HSE06 predicts that the Mg-Sn pair (Mg_Ga–Sn_Ga) in beta-gallium oxide (charge +1, spin 1/2, on the Ga site with 6 O at a mean 2.00 Å and the Ga site with 6 O at a mean 2.00 Å, about C1 symmetry, nucleus: Ga with 4 O at 1.81 to 1.92 Å, 1.92 Å from the atom with the most spin) (remark: the isotropic part lacks core polarization) has a ⁶⁹Ga isotropic hyperfine coupling of -75.1 MHz and a ⁶⁹Ga anisotropic hyperfine parameter b (A∥ = a + 2b) of 2.08 MHz.
DD-PBE0 on HSE06 geometries predicts that the Ga-vacancy pair (Ga_As–v_As) in ZB gallium arsenide (charge +2, spin 1/2, about Cs symmetry, nucleus: Ga with 1 Ga at 2.35 Å and 2 As at 2.43 to 2.44 Å, 2.35 Å from the atom with the most spin) (remark: probably depends on the cell's size; the isotropic part lacks core polarization) has a ⁶⁹Ga isotropic hyperfine coupling of -57.2 MHz and a ⁶⁹Ga anisotropic hyperfine parameter b (A∥ = a + 2b) of -1.22 MHz.
r2SCAN on HSE06 geometries gives the Al-Ca pair (Al_Ga–Ca_Ga) in alpha-gallium nitride (charge 0, spin 1/2, about C1 symmetry, nucleus: Ga with 4 N at 1.93 to 1.95 Å, 3.38 Å from the atom with the most spin) (remark: the isotropic part lacks core polarization; in a test radical the isotropic part was over 25% off the all-electron value) a ⁶⁹Ga isotropic hyperfine coupling of -16.5 MHz and a ⁶⁹Ga anisotropic hyperfine parameter b (A∥ = a + 2b) of 0.57 MHz.
HSE06 predicts that the Zn-H pair (Zn_Ga–H_i) in zinc-blende gallium phosphide (charge -1, spin 1/2, about Cs symmetry, nucleus: Ga with 4 P at 2.37 to 2.58 Å, with the most spin) (remark: this charge is never the stable one; the isotropic part lacks core polarization) has a ⁶⁹Ga isotropic hyperfine coupling of 1719 MHz and a ⁶⁹Ga anisotropic hyperfine parameter b (A∥ = a + 2b) of 59.8 MHz.